Computed values

Compound; Space group; Method; Magnetization M [μB per atom]
CaFe2Sb2(PO4)6; R-3; r²SCAN+U; 0.00
SnGe2S5; I4_1md; r²SCAN+rVV10; 0.00
Cd2GeS4; I-4; DFT (r2SCAN); 0.00
LiNb2O4H; R-3m; DFT (r2SCAN); 0.00